Crystal; Space group; Method; Result
LiCa2Ga; Fm-3m; HSE06 hybrid DFT; ρ 2.45 g/cm3
TcTlCl4; C2/m; r2SCAN meta-GGA; atomic volume 25 Å³/atom
BaMnSiTe4; I-4; r2SCAN+rVV10; atomic volume 35 Å³/atom
Sc2Ir5GaB2; P4/mbm; DFT (PBE); "ρ 13.98 g/cm3; decomposition energy (negative if stable) -127 meV atom⁻¹; cohesive energy 6.83 eV per atom; electronic DOS g(E_F) 0.16 per eV per atom"